Computed values

## Rb<sub>2</sub>CdSnCl<sub>6</sub> (R-3, #148)
r2SCAN+rVV10 results
hole eff. mass (directional harmonic avg.): 0.755 m0

## ScIn<sub>3</sub>Ga<sub>2</sub>Al<sub>4</sub>N<sub>10</sub> (C2, #5)
DFT (r2SCAN) results
remark: doubtful
hole eff. mass (directional harmonic avg.): 1.929 m0

## B8P6SbAs (Amm2)
GFN1-xTB (tight binding) results
hole eff. mass (directional harmonic avg.): 0.220 m0
G<sub>H</sub>: 124.8 GPa
aggregate Young's modulus Y (VRH): 294.6 GPa
Γ-point frequency of the computational cell's topmost phonon branch: 776.8 1/cm
mixing energy relative to B<sub>4</sub>P<sub>3</sub>As and B<sub>4</sub>P<sub>3</sub>Sb in the I-42m structure: 4.384 meV per atom
Poisson's ratio (Voigt–Reuss–Hill average): 0.181

## Be<sub>2</sub>HgZnSeTe<sub>3</sub> (Pmm2, #25)
DFT-PBEsol results
hole eff. mass (directional harmonic avg.): 0.216 m0
G<sub>H</sub>: 27.07 GPa
aggregate Young's modulus Y (VRH): 69.85 GPa
Γ-point frequency of the computational cell's topmost phonon branch: 473.9 1/cm
mixing energy relative to Hg<sub>3</sub>ZnSeTe<sub>3</sub> and Be<sub>3</sub>ZnSeTe<sub>3</sub> in the Pmm2 structure: 24.58 meV per atom
Poisson's ratio (Voigt–Reuss–Hill average): 0.290

## RbTlTaSBr5 (Imm2)
DFT-PBEsol results
remark: doubtful
hole eff. mass (directional harmonic avg.): 1.157 m0

## Ba<sub>4</sub>Cd<sub>2</sub>AsP<sub>3</sub> (Cm, #8)
DFT-PBEsol results
remark: doubtful: two programs disagree under PBEsol
hole eff. mass (directional harmonic avg.): 0.431 m0

## BeZn<sub>2</sub>TeSe<sub>2</sub> (Cm, #8)
DFT-PBEsol results
hole eff. mass (directional harmonic avg.): 0.282 m0
G<sub>H</sub>: 31.67 GPa
aggregate Young's modulus Y (VRH): 81.33 GPa
Γ-point frequency of the computational cell's topmost phonon branch: 494.1 1/cm
mixing energy relative to BeZn<sub>2</sub>Te<sub>3</sub> and BeZn<sub>2</sub>Se<sub>3</sub> in the P3m1 structure: 17.54 meV per atom
Poisson's ratio (Voigt–Reuss–Hill average): 0.284

## Ir<sub>4</sub>Sb<sub>3</sub>AsTe<sub>4</sub> (P1, #1)
DFT (r2SCAN) results
remark: doubtful
hole eff. mass (directional harmonic avg.): 0.301 m0

## Rh4P4Se3S (R3)
BEEF-vdW results
hole eff. mass (directional harmonic avg.): 0.395 m0
50th-percentile optical transition energy: 2.870 eV
mixing energy relative to RhPSe and RhPS in the P213 structure: 10.33 meV per atom

## CoFCl (P2<sub>1</sub>/m, #11)
r2SCAN+rVV10 results
remark: doubtful
hole eff. mass (directional harmonic avg.): 7.380 m0

## Mg<sub>5</sub>BeS<sub>3</sub>Te<sub>3</sub> (Cm, #8)
DFT-PBEsol results
hole eff. mass (directional harmonic avg.): 0.625 m0
50th-percentile optical transition energy: 5.418 eV

## Al<sub>5</sub>P<sub>2</sub>AsSb<sub>2</sub> (R3m, #160)
GAM results
hole eff. mass (directional harmonic avg.): 0.278 m0